When a free-standing 1.07 nm thick (11-20) film of IrAl₃ in P6₃/mmc, No. 194 (5-layer slab at 300 K, current in the [0001] direction) is calculated with PBEsol on rescaled r2SCAN geometries (remark: not checked against measurements), the ballistic conductance per unit width for a Fermi level shift of -0.2 eV is 3.91 G₀/nm, the ballistic conductance per unit width for a Fermi level shift of -0.1 eV is 3.61 G₀/nm, the ballistic conductance per unit width for a Fermi level shift of +0.1 eV is 3.53 G₀/nm and the ballistic conductance per unit width for a Fermi level shift of +0.2 eV is 3.91 G₀/nm.

When a free-standing 0.21 nm thick (110) film of PtAl2 in Fm-3m (1 atomic layer, 300 K, current along [001]) is calculated with RPBE on rescaled r2SCAN geometries (remark: not checked against measurements), the ballistic conductance per unit width for a Fermi level shift of -0.2 eV is 1.99 G₀/nm, the ballistic conductance per unit width for a Fermi level shift of -0.1 eV is 2.33 G₀/nm, the ballistic conductance per unit width for a Fermi level shift of +0.1 eV is 2.88 G₀/nm and the ballistic conductance per unit width for a Fermi level shift of +0.2 eV is 3.11 G₀/nm.

When a free-standing 0.65 nm thick (11-20) film of MoP in P6̄m2, No. 187 (thickness: 4 atomic layers, top-side adsorbate: ordered O at 5.6 atoms/nm², temperature: 300 K, transport direction: [11̄00]) is calculated with PBEsol on rescaled r2SCAN geometries (remark: not checked against measurements; a lower magnetic state may have been missed; functionals differ widely on its moments), the ballistic conductance per unit width is 1.80 G₀/nm, the area-specific ballistic conductance G_bal/A is 0.216 ×10¹⁵ S/m², the per-area ballistic conductance ratio (G/A)/(G/A)_bulk is 0.349, the electrical conductivity normalized to the bulk value for the same constant relaxation time is 0.0928 and the ballistic conductance normalised by that of the bare film for the same transport direction is 0.557.

When a free-standing 0.43 nm thick (111) film of AlIr in Pm3̄m, No. 221 (5 atomic layers, Al-terminated on both sides, T = 300 K, transport along [101̄]) is calculated with RPBE on rescaled r2SCAN geometries (remark: not checked against measurements), the ballistic conductance per unit width is 3.36 G₀/nm, the area-specific ballistic conductance G_bal/A is 0.595 ×10¹⁵ S/m², the per-area ballistic conductance ratio (G/A)/(G/A)_bulk is 1.85 and the electrical conductivity normalized to the bulk value for the same constant relaxation time is 0.930.

When a free-standing 0.75 nm thick (100) film of OsAl in Pm-3m (5 atomic layers, both faces Al-terminated, 300 K, current along [010]) is calculated with r2SCAN (remark: not checked against measurements), the ballistic conductance per unit width is 5.61 G₀/nm, the area-specific ballistic conductance G_bal/A is 0.580 ×10¹⁵ S/m², the per-area ballistic conductance ratio (G/A)/(G/A)_bulk is 0.461 and the electrical conductivity normalized to the bulk value for the same constant relaxation time is 0.405.

When a free-standing 0.68 nm thick (112) film of NbAs in I4₁md, No. 109 (asymmetric slab of 6 atomic layers, ordered H adlayer of 3.2 atoms/nm² on the Nb-terminated top surface, T = 300 K, transport along [11̄0]) is calculated with RPBE on rescaled r2SCAN geometries (remark: not checked against measurements; functionals differ widely on its moments; very sensitive to the Fermi level), the ballistic conductance per unit width is 0.976 G₀/nm, the area-specific ballistic conductance G_bal/A is 0.110 ×10¹⁵ S/m², the per-area ballistic conductance ratio (G/A)/(G/A)_bulk is 1.83, the electrical conductivity normalized to the bulk value for the same constant relaxation time is 0.465, the majority-spin fraction of the ballistic conductance is 55 % and the ballistic conductance normalised by that of the bare film for the same transport direction is 1.16.

We ran PBEsol + non-self-consistent spin-orbit coupling on rescaled r2SCAN geometries on a free-standing 0.84 nm thick (11-20) film of Al₃Pd₂ in P3̄m1, No. 164 (4-layer slab at 300 K, current in the [0001] direction) (remark: not checked against measurements) and found that its ballistic conductance per unit width for a Fermi level shift of -0.2 eV is 6.54 G₀/nm, its ballistic conductance per unit width for a Fermi level shift of -0.1 eV is 6.47 G₀/nm, its ballistic conductance per unit width for a Fermi level shift of +0.1 eV is 6.26 G₀/nm and its ballistic conductance per unit width for a Fermi level shift of +0.2 eV is 6.08 G₀/nm.

When a free-standing 1.12 nm thick (110) film of W in Im3̄m, No. 229 (thickness: 5 atomic layers, top-side adsorbate: ordered Cl at 7 atoms/nm², temperature: 300 K, transport direction: [11̄1̄]) is calculated with PBEsol + non-self-consistent spin-orbit coupling on rescaled r2SCAN geometries (remark: not checked against measurements; the adsorbed atoms are so close that they probably repel and overlap), the ballistic conductance per unit width for a Fermi level shift of -0.2 eV is 11.7 G₀/nm, the ballistic conductance per unit width for a Fermi level shift of -0.1 eV is 11.9 G₀/nm, the ballistic conductance per unit width for a Fermi level shift of +0.1 eV is 11.9 G₀/nm and the ballistic conductance per unit width for a Fermi level shift of +0.2 eV is 13.0 G₀/nm.

We ran RPBE on rescaled r2SCAN geometries on a free-standing 0.46 nm thick (0001) film of Ti in P6₃/mmc, No. 194 (2-layer slab at 300 K, current in the [11̄00] direction) (remark: not checked against measurements) and found that its ballistic conductance per unit width is 3.05 G₀/nm, its area-specific ballistic conductance G_bal/A is 0.505 ×10¹⁵ S/m², its per-area ballistic conductance ratio (G/A)/(G/A)_bulk is 0.839, its electrical conductivity normalized to the bulk value for the same constant relaxation time is 0.654 and its percentage of ballistic conductance from the spin channel that dominates transport is 50 %.

We ran r2SCAN on a free-standing 1.84 nm thick (100) film of NbP in I4₁md, No. 109 (11-layer slab at 300 K, current in the [001] direction) (remark: not checked against measurements; magnetic here, unlike the bulk, perhaps spuriously; functionals differ widely on its moments; very sensitive to the Fermi level) and found that its ballistic conductance per unit width is 2.06 G₀/nm, its area-specific ballistic conductance G_bal/A is 0.0864 ×10¹⁵ S/m², its per-area ballistic conductance ratio (G/A)/(G/A)_bulk is 3.42, its electrical conductivity normalized to the bulk value for the same constant relaxation time is 1.99 and its majority-spin fraction of the ballistic conductance is 61 %.

We ran PBEsol on rescaled r2SCAN geometries on a free-standing 1.12 nm thick (101) film of Al₂Cu in I4/mcm, No. 140 (conduction along [010] at 300 K, slab of 18 atomic layers cleaved to leave Al 0.34 Å above the underlying Cu plane on each face, ordered array of 4.3 H adatoms per nm² on the upper face) (remark: not checked against measurements) and found that its ballistic conductance per unit width is 7.64 G₀/nm, its area-specific ballistic conductance G_bal/A is 0.526 ×10¹⁵ S/m², its per-area ballistic conductance ratio (G/A)/(G/A)_bulk is 0.551 and its electrical conductivity normalized to the bulk value for the same constant relaxation time is 0.321.

We ran PBEsol + non-self-consistent spin-orbit coupling on rescaled r2SCAN geometries on a free-standing 1.28 nm thick (001) film of RhSi in Pnma, No. 62 (16 atomic planes, Si termination top and bottom, bulk-truncated d_12(Si–Rh) = 0.93 Å, 300 K, I ∥ [100]) (remark: not checked against measurements) and found that its ballistic conductance per unit width for a Fermi level shift of -0.2 eV is 2.76 G₀/nm, its ballistic conductance per unit width for a Fermi level shift of -0.1 eV is 2.57 G₀/nm, its ballistic conductance per unit width for a Fermi level shift of +0.1 eV is 3.30 G₀/nm and its ballistic conductance per unit width for a Fermi level shift of +0.2 eV is 3.63 G₀/nm.

When a free-standing 1.76 nm thick (100) film of Nb3Al in Pm-3n (13 atomic layers, both faces Al/Nb-terminated, 300 K, current along the more conductive in-plane <100> axis) is calculated with PBEsol + non-self-consistent spin-orbit coupling on rescaled r2SCAN geometries (remark: not checked against measurements; functionals differ widely on its moments), the ballistic conductance per unit width for a Fermi level shift of -0.2 eV is 10.2 G₀/nm, the ballistic conductance per unit width for a Fermi level shift of -0.1 eV is 9.54 G₀/nm, the ballistic conductance per unit width for a Fermi level shift of +0.1 eV is 10.1 G₀/nm and the ballistic conductance per unit width for a Fermi level shift of +0.2 eV is 10.0 G₀/nm.

When a free-standing 1.12 nm thick (0001) film of Re in P6₃/mmc, No. 194 (5-layer slab at 300 K, current in the [11̄00] direction) is calculated with r2SCAN (remark: not checked against measurements), the ballistic conductance per unit width is 18.3 G₀/nm, the area-specific ballistic conductance G_bal/A is 1.27 ×10¹⁵ S/m², the per-area ballistic conductance ratio (G/A)/(G/A)_bulk is 1.14 and the electrical conductivity normalized to the bulk value for the same constant relaxation time is 1.28.

When a free-standing 1.2 nm thick (10-10) film of NbSi₂ in P6₂22, No. 180 (atomic layers: 17, termination: Si on both faces, as-cut spacing to next Si layer: 0.66 Å, temperature: 300 K, transport direction: [0001]) is calculated with PBEsol + non-self-consistent spin-orbit coupling on rescaled r2SCAN geometries (remark: not checked against measurements), the ballistic conductance per unit width for a Fermi level shift of -0.2 eV is 3.49 G₀/nm, the ballistic conductance per unit width for a Fermi level shift of -0.1 eV is 4.26 G₀/nm, the ballistic conductance per unit width for a Fermi level shift of +0.1 eV is 4.83 G₀/nm and the ballistic conductance per unit width for a Fermi level shift of +0.2 eV is 3.54 G₀/nm.

When a free-standing 1.7 nm thick (10-10) film of Co in P6₃/mmc, No. 194 (conduction along [12̄10] at 300 K, 16 layers of atoms, each face ending in Co and cut 0.71 Å above the layer beneath) is calculated with PBEsol (remark: not checked against measurements), the ballistic conductance per unit width is 25.0 G₀/nm, the area-specific ballistic conductance G_bal/A is 1.14 ×10¹⁵ S/m², the per-area ballistic conductance ratio (G/A)/(G/A)_bulk is 1.02, the electrical conductivity normalized to the bulk value for the same constant relaxation time is 1.02 and the majority-spin fraction of the ballistic conductance is 45 %.

We ran PBEsol on rescaled r2SCAN geometries on a free-standing 1.1 nm thick (100) film of AuAl2 in Fm-3m (7 atomic layers, both faces Al-terminated, 300 K, current along [011]) (remark: not checked against measurements) and found that its ballistic conductance per unit width is 10.4 G₀/nm, its area-specific ballistic conductance G_bal/A is 0.731 ×10¹⁵ S/m², its per-area ballistic conductance ratio (G/A)/(G/A)_bulk is 1.02 and its electrical conductivity normalized to the bulk value for the same constant relaxation time is 0.878.

We ran RPBE on rescaled r2SCAN geometries on a free-standing 1.06 nm thick (01-12) film of Al₃Pt₂ in P3̄m1, No. 164 (15-layer slab at 300 K, current in the [011̄1̄] direction) (remark: not checked against measurements) and found that its ballistic conductance per unit width is 3.12 G₀/nm, its area-specific ballistic conductance G_bal/A is 0.226 ×10¹⁵ S/m², its per-area ballistic conductance ratio (G/A)/(G/A)_bulk is 0.520 and its electrical conductivity normalized to the bulk value for the same constant relaxation time is 0.235.

When a free-standing 1.19 nm thick (101) film of MoSi2 in I4/mmm (12 atomic layers, both faces Si-terminated and cut 0.99 Å above the next Mo layer, with 7.4 O atoms/nm² adsorbed in an ordered layer on the top face, 300 K, current along [010]) is calculated with PBEsol on rescaled r2SCAN geometries (remark: not checked against measurements), the ballistic conductance per unit width is 7.08 G₀/nm, the area-specific ballistic conductance G_bal/A is 0.464 ×10¹⁵ S/m², the per-area ballistic conductance ratio (G/A)/(G/A)_bulk is 3.94, the electrical conductivity normalized to the bulk value for the same constant relaxation time is 2.17 and the ballistic conductance normalised by that of the bare film for the same transport direction is 0.934.

When a free-standing 1.13 nm thick (111) film of Pt in Fm3̄m, No. 225 (thickness: 5 atomic layers, top-side adsorbate: ordered N at 7.5 atoms/nm², temperature: 300 K, transport direction: [12̄1]) is calculated with RPBE on rescaled PBEsol geometries (remark: not checked against measurements), the ballistic conductance per unit width is 18.2 G₀/nm, the area-specific ballistic conductance G_bal/A is 1.22 ×10¹⁵ S/m², the per-area ballistic conductance ratio (G/A)/(G/A)_bulk is 0.600, the electrical conductivity normalized to the bulk value for the same constant relaxation time is 0.430 and the ballistic conductance normalised by that of the bare film for the same transport direction is 0.697.

When a free-standing 1.19 nm thick (111) film of Au in Fm-3m (5 atomic layers, with 6.8 Cl atoms/nm² adsorbed in an ordered layer on the top face, 300 K, current along [10-1]) is calculated with PBEsol + non-self-consistent spin-orbit coupling on rescaled r2SCAN geometries (remark: not checked against measurements; the adsorbed atoms are so close that they probably repel and overlap), the ballistic conductance per unit width is 10.2 G₀/nm, the area-specific ballistic conductance G_bal/A is 0.672 ×10¹⁵ S/m², the per-area ballistic conductance ratio (G/A)/(G/A)_bulk is 0.733, the electrical conductivity normalized to the bulk value for the same constant relaxation time is 0.515 and the ballistic conductance normalised by that of the bare film for the same transport direction is 0.713.

When a free-standing 0.42 nm thick (10-10) film of Ni2Al3 in P-3m1 (4 atomic layers, both faces Al-terminated, 300 K, current along [0001]) is calculated with PBEsol on rescaled r2SCAN geometries (remark: not checked against measurements; very sensitive to the Fermi level), the ballistic conductance per unit width is 0.812 G₀/nm, the area-specific ballistic conductance G_bal/A is 0.151 ×10¹⁵ S/m², the per-area ballistic conductance ratio (G/A)/(G/A)_bulk is 0.327 and the electrical conductivity normalized to the bulk value for the same constant relaxation time is 0.189.

When a free-standing 2.23 nm thick (100) film of TaC in Fm3̄m, No. 225 (10-layer slab at 300 K, current in the [001] direction) is calculated with PBEsol + non-self-consistent spin-orbit coupling on rescaled r2SCAN geometries (remark: not checked against measurements), the ballistic conductance per unit width is 25.3 G₀/nm, the area-specific ballistic conductance G_bal/A is 0.881 ×10¹⁵ S/m², the per-area ballistic conductance ratio (G/A)/(G/A)_bulk is 0.929 and the electrical conductivity normalized to the bulk value for the same constant relaxation time is 0.820.

We ran PBEsol on rescaled r2SCAN geometries on a free-standing 1.13 nm thick (10-11) film of TaSi₂ in P6₂22, No. 180 (atomic layers: 29, termination: Si on both faces, as-cut spacing to next Si layer: 0.67 Å, temperature: 300 K, transport direction: [12̄10]) (remark: not checked against measurements) and found that its ballistic conductance per unit width is 3.67 G₀/nm, its area-specific ballistic conductance G_bal/A is 0.253 ×10¹⁵ S/m², its per-area ballistic conductance ratio (G/A)/(G/A)_bulk is 0.676 and its electrical conductivity normalized to the bulk value for the same constant relaxation time is 0.329.